{"compound": "amorphous HfO2 with 6.7 OH per nm²", "system": "Cl atom (in Cl3Si; bonded to Si; one of 3 alike) of reacted SiCl4 (split into Cl3Si (on O) and Cl (on Hf)), coverage 0.84 per nm²", "method": "r2SCAN ΔSCF on r2SCAN+rVV10 geometries", "remark": "its lab check passed, but had no case like this; one small patch, and a learned potential made the glass; other products may be lower", "Cl 2p3/2 core-level binding energy (CLBE, from the surface's pre-adsorption vacuum level, aligned to one measured peak) [eV]": 205.09}
{"compound": "bare (110)-oriented tungsten surface", "system": "Cl atom (bonded to 3 W of the surface) of reacted TaCl5 (split into Cl4Ta (on W) and Cl (on W)), surface coverage 0.88 nm⁻²", "method": "PBEsol ΔSCF on r2SCAN+rVV10 geometries", "remark": "its lab check passed, but had no case like this; other products may be lower", "Cl 2p3/2 core-level binding energy (CLBE, Fermi-level reference, aligned to one measured peak) [eV]": 199.60}
{"compound": "pristine RuAl(110)", "system": "Cl atom (in Cl4Ta; bonded to Ta; one of 2 alike) of reacted TaCl5 (split into Cl4Ta (on Al and Ru) and Cl (on Al and Ru)), surface coverage 1.00 nm⁻²", "method": "r2SCAN ΔSCF on r2SCAN+rVV10 geometries", "remark": "its lab check passed, but had no case like this; other products may be lower", "Cl 2p3/2 core-level binding energy (CLBE, Fermi-level reference, aligned to one measured peak) [eV]": 198.60}
{"compound": "gaseous zirconium tetrachloride (ZrCl4)", "system": "Cl atom (bonded to Zr; one of 4 alike), isolated molecule", "method": "HSE06 ΔSCF on r2SCAN+rVV10 geometries", "remark": "its lab check passed, but lacked some of these elements", "chlorine 2p3/2 ionisation energy referred to the vacuum level and calibrated against one measured line [eV]": 206.03, "Cl 2p3/2 binding energy shift relative to Cl bonded to H in gas-phase HCl [eV]": -1.36}
{"compound": "amorphous SiO2 surface at a coverage of 4.1 OH per nm²", "system": "Cl atom (in Cl2MoO; bonded to Mo; accepting an H bond from O; one of 2 alike) of the adsorbed product of the step O-H* + O-MoOCl3* → (O)2MoOCl2* + HCl (earlier: MoOCl4 binds at O-H and loses Cl as HCl), surface coverage 0.69 nm⁻²", "method": "PBEsol ΔSCF on r2SCAN+rVV10 geometries", "remark": "its lab check passed, but had no case like this; one small patch, and a learned potential made the glass; the surface is metastable, as it has a lower form; the product may have lower forms", "Cl 2p3/2 core-level binding energy (CLBE, from the surface's pre-adsorption vacuum level, aligned to one measured peak) [eV]": 204.99}
{"compound": "(0001)-oriented α-Al2O3 with its surface hydroxylated to 15.3 bridging OH per nm²", "system": "Cl atom (in HCl, which has no bond to the surface; bonded to H; accepting an H bond from O, donating an H bond to O) of reacted PCl3 (split into Cl2P (on O) and HCl (with H from the slab, with no bond to the surface)), surface coverage 0.73 nm⁻²", "method": "r2SCAN ΔSCF on r2SCAN+rVV10 geometries", "remark": "its lab check passed, but had no case like this; other products may be lower", "Cl 2p3/2 core-level binding energy (CLBE, from the surface's pre-adsorption vacuum level, aligned to one measured peak) [eV]": 202.93}
{"compound": "0.5 ML O(3-fold hollow)/Mo(110)-(2×1)", "system": "Cl atom (bonded to 3 Mo of the surface) of the adsorbed product of the step HfCl4 → HfCl3* + Cl*, surface coverage 0.89 nm⁻²", "method": "r2SCAN ΔSCF on r2SCAN+rVV10 geometries", "remark": "its lab check passed, but had no case like this; the product may have lower forms", "Cl 2p3/2 core-level binding energy (CLBE, Fermi-level reference, aligned to one measured peak) [eV]": 198.94}
{"compound": "bare Ru(0001)", "system": "Cl atom (bonded to 3 Ru of the surface; one of 2 alike) of the adsorbed product of the step MoCl4* → MoCl3* + Cl* (earlier: MoCl5 dissociates at its bond to Cl), coverage 0.99 per nm²", "method": "r2SCAN ΔSCF on r2SCAN+rVV10 geometries", "remark": "its lab check passed, but had no case like this; the product may have lower forms", "Cl 2p3/2 core-level binding energy (CLBE, Fermi-level reference, aligned to one measured peak) [eV]": 198.73}
{"compound": "β-Si3N4(0001) (6.0 NH2/nm², 6.0 NH/nm²)", "system": "Cl atom (in ClH3NSi; bonded to Si) of the adsorbed product of the step N-SiHCl2* + NH3 → N-SiHCl(NH2)* + HCl (earlier: SiHCl3 binds at N-H and loses Cl as HCl), surface coverage 0.67 nm⁻²", "method": "HSE06 ΔSCF on r2SCAN+rVV10 geometries", "remark": "its lab check passed, but had no case like this; the product may have lower forms", "Cl 2p3/2 core-level binding energy (CLBE, from the surface's pre-adsorption vacuum level, aligned to one measured peak) [eV]": 204.02}
{"compound": "pristine NiSi(010) in the Pnma setting with b as the smallest lattice parameter", "system": "Cl atom (in Cl3MoO; bonded to Mo, and to Ni of the surface; one of 2 alike) of reacted MoOCl4 (split into Cl3MoO (on Ni and Si) and Cl (on Si)), surface coverage 0.89 nm⁻²", "method": "PBEsol ΔSCF on r2SCAN+rVV10 geometries", "remark": "its lab check passed, but had no case like this; the thin slab distorts; the surface is metastable, as it has a lower form; other products may be lower", "Cl 2p3/2 core-level binding energy (CLBE, Fermi-level reference, aligned to one measured peak) [eV]": 198.22}
{"compound": "AlN(10-10) surface with every topmost Al capped by one NH2 and every topmost N by one H", "system": "Cl atom (in CH3AlCl; bonded to Al; accepting 3 H bonds from N) of the adsorbed product of the step N-H* + AlMe2Cl → N-AlMeCl* + CH4, surface coverage 1.08 nm⁻²", "method": "PBEsol ΔSCF on r2SCAN+rVV10 geometries", "remark": "its lab check passed, but had no case like this; the product may have lower forms", "Cl 2p3/2 core-level binding energy (CLBE, from the surface's pre-adsorption vacuum level, aligned to one measured peak) [eV]": 203.25}
{"compound": "bare wurtzite ZnO(10-10) surface", "system": "Cl atom (in Cl3Hf; bonded to Hf) of the adsorbed product of the step HfCl4 → HfCl3* + Cl*, surface coverage 0.75 nm⁻²", "method": "PBEsol ΔSCF on r2SCAN+rVV10 geometries", "remark": "its lab check passed, but had no case like this; the product may have lower forms", "Cl 2p3/2 core-level binding energy (CLBE, from the surface's pre-adsorption vacuum level, aligned to one measured peak) [eV]": 204.73}
{"compound": "bare NiAl(110)", "system": "Cl atom (bonded to B, and to Al of the surface; one of 2 alike) of intact adsorbed BCl3, coverage 1.08 per nm²", "method": "r2SCAN ΔSCF on r2SCAN+rVV10 geometries", "remark": "its lab check passed, but had no case like this", "Cl 2p3/2 core-level binding energy (CLBE, Fermi-level reference, aligned to one measured peak) [eV]": 199.03}
{"compound": "bare CoSi2(111), ending in a Si-Co-Si trilayer", "system": "Cl atom (bonded to Si and Co of the surface) of adsorbed atomic Cl, coverage 0.91 per nm²", "method": "r2SCAN ΔSCF on r2SCAN+rVV10 geometries", "remark": "its lab check passed, but had no case like this", "Cl 2p3/2 core-level binding energy (CLBE, Fermi-level reference, aligned to one measured peak) [eV]": 198.77}
{"compound": "bare Si(100), with buckled dimers (p(2×2))", "system": "Cl atom (in ClH2Si; bonded to Si) of reacted SiH2Cl2 (split into ClH2Si (on Si) and Cl (on Si)), coverage 0.85 per nm²", "method": "r2SCAN ΔSCF on r2SCAN+rVV10 geometries", "remark": "its lab check passed, but had no case like this; other products may be lower", "Cl 2p3/2 core-level binding energy (CLBE, from the surface's pre-adsorption vacuum level, aligned to one measured peak) [eV]": 204.64}
{"compound": "Ir(111) surface with a 1/4 ML (2×2) oxygen overlayer in fcc hollow sites", "system": "Cl atom (in Cl5W; bonded to W; Cl-W 2.32 Å) of reacted WCl6 (split into Cl5W (on Ir and O) and Cl (on Ir)), surface coverage 0.98 nm⁻²", "method": "r2SCAN ΔSCF on r2SCAN+rVV10 geometries", "remark": "its lab check passed, but had no case like this; other products may be lower", "Cl 2p3/2 core-level binding energy (CLBE, Fermi-level reference, aligned to one measured peak) [eV]": 197.69}
{"compound": "amorphous Ta2O5 surface at a coverage of 4.7 OH per nm²", "system": "Cl atom (in Cl2HHfO; bonded to Hf; accepting an H bond from O; one of 2 alike) of the adsorbed product of the step O-HfCl3* + H2O → O-HfCl2(OH)* + HCl (earlier: HfCl4 binds at O-H and loses Cl as HCl), surface coverage 0.79 nm⁻²", "method": "PBEsol ΔSCF on r2SCAN+rVV10 geometries", "remark": "its lab check passed, but had no case like this; one small patch, and a learned potential made the glass; the surface is metastable, as it has a lower form; the product may have lower forms", "Cl 2p3/2 core-level binding energy (CLBE, from the surface's pre-adsorption vacuum level, aligned to one measured peak) [eV]": 203.10}
{"compound": "bare MgO(100)", "system": "Cl atom (bonded to Si; one of 3 alike) of intact adsorbed Si2Cl6, coverage 0.71 per nm²", "method": "HSE06 ΔSCF on r2SCAN+rVV10 geometries", "remark": "its lab check passed, but had no case like this; a bond of the surface opens", "Cl 2p3/2 core-level binding energy (CLBE, from the surface's pre-adsorption vacuum level, aligned to one measured peak) [eV]": 204.31}
{"compound": "pristine (001) facet of C54-type TiSi2", "system": "Cl atom (bonded to Ti of the surface; one of 2 alike) of reacted Cl2 (split into 2 × Cl (on Ti)), surface coverage 0.64 nm⁻²", "method": "PBEsol ΔSCF on r2SCAN+rVV10 geometries", "remark": "its lab check passed, but had no case like this; the thin slab distorts; the surface is metastable, as it has a lower form; other products may be lower", "Cl 2p3/2 core-level binding energy (CLBE, Fermi-level reference, aligned to one measured peak) [eV]": 198.13}
{"compound": "bare (111)-oriented copper surface", "system": "Cl atom (bonded to B) of intact adsorbed BCl2, surface coverage 1.14 nm⁻²", "method": "r2SCAN ΔSCF on r2SCAN+rVV10 geometries", "remark": "its lab check passed, but had no case like this", "Cl 2p3/2 core-level binding energy (CLBE, Fermi-level reference, aligned to one measured peak) [eV]": 199.06}
{"compound": "hydroxylated bixbyite Y2O3(111), with 3.1 bridging OH per nm²", "system": "Cl atom (in Cl3Hf; bonded to Hf, and to Y of the surface; accepting an H bond from O) of the adsorbed product of the step O-H* + HfCl4 → O-HfCl3* + HCl, coverage 0.52 per nm²", "method": "PBEsol ΔSCF on r2SCAN+rVV10 geometries", "remark": "its lab check passed, but had no case like this; the product may have lower forms", "Cl 2p3/2 core-level binding energy (CLBE, from the surface's pre-adsorption vacuum level, aligned to one measured peak) [eV]": 202.20}
{"compound": "bare TiN(100)", "system": "Cl atom (bonded to Ta, and to Ti of the surface; one of 4 alike) of intact adsorbed TaCl5, coverage 0.86 per nm²", "method": "r2SCAN ΔSCF on r2SCAN+rVV10 geometries", "remark": "its lab check passed, but had no case like this", "Cl 2p3/2 core-level binding energy (CLBE, Fermi-level reference, aligned to one measured peak) [eV]": 199.31}
{"compound": "bare, unpassivated amorphous InGaZnO4", "system": "Cl atom (bonded to Al) of intact adsorbed AlCl3, surface coverage 0.86 nm⁻²", "method": "HSE06 ΔSCF on r2SCAN+rVV10 geometries", "remark": "its lab check passed, but had no case like this; one small patch, and a learned potential made the glass", "Cl 2p3/2 core-level binding energy (CLBE, from the surface's pre-adsorption vacuum level, aligned to one measured peak) [eV]": 204.31}
{"compound": "gaseous dichlorodimethylsilane (SiMe2Cl2)", "system": "Cl atom (bonded to Si; one of 2 alike), isolated molecule", "method": "r2SCAN ΔSCF on r2SCAN+rVV10 geometries", "chlorine 2p3/2 ionisation energy referred to the vacuum level and calibrated against one measured line [eV]": 205.82, "Cl 2p3/2 binding energy shift relative to Cl bonded to H in gas-phase HCl [eV]": -1.57, "Cl 2p3/2 initial-state shift vs. H-bound Cl in HCl(g) [eV]": -0.47, "Cl 2p3/2 BE shift due to final-state effects, referenced to Cl bound to H in HCl vapor [eV]": -1.10}
{"compound": "clean anatase TiO2(101) surface", "system": "Cl atom (bonded to Mo, and to Ti of the surface) of intact adsorbed MoO2Cl2, surface coverage 0.86 nm⁻²", "method": "HSE06 ΔSCF on r2SCAN+rVV10 geometries", "remark": "its lab check passed, but had no case like this; partly dissociated, with a bond stretched by over 18%", "Cl 2p3/2 core-level binding energy (CLBE, from the surface's pre-adsorption vacuum level, aligned to one measured peak) [eV]": 203.79}
{"compound": "SnO2(110) (rutile, clean surface)", "system": "Cl atom (in Cl3Hf; bonded to Hf, and to Sn of the surface; one of 2 alike) of the adsorbed product of the step HfCl4 → HfCl3* + Cl*, surface coverage 0.78 nm⁻²", "method": "r2SCAN ΔSCF on r2SCAN+rVV10 geometries", "remark": "its lab check passed, but had no case like this; the product may have lower forms", "Cl 2p3/2 core-level binding energy (CLBE, from the surface's pre-adsorption vacuum level, aligned to one measured peak) [eV]": 205.47}
{"compound": "bare cubic TaN(100), distorted", "system": "Cl atom (bonded to Hf, and to Ta of the surface; one of 4 alike) of intact adsorbed HfCl4, coverage 0.65 per nm²", "method": "PBEsol ΔSCF on r2SCAN+rVV10 geometries", "remark": "its lab check passed, but had no case like this; the thin slab distorts; the surface is metastable, as it has a lower form; the slab is probably too thin, so it may be 0.4 eV off", "Cl 2p3/2 core-level binding energy (CLBE, Fermi-level reference, aligned to one measured peak) [eV]": 199.84}
{"compound": "Ge(100)-(2×1) with the dangling bond of every dimer atom saturated by one H", "system": "Cl atom (in ClMoO2; bonded to Mo) of the adsorbed product of the step Ge-H* + MoO2Cl2 → Ge-MoO2Cl* + HCl, surface coverage 0.78 nm⁻²", "method": "PBEsol ΔSCF on r2SCAN+rVV10 geometries", "remark": "its lab check passed, but had no case like this; the product may have lower forms; less sure, as electrons probably drifted into a level that the hole pulls down", "Cl 2p3/2 core-level binding energy (CLBE, from the surface's pre-adsorption vacuum level, aligned to one measured peak) [eV]": 203.77}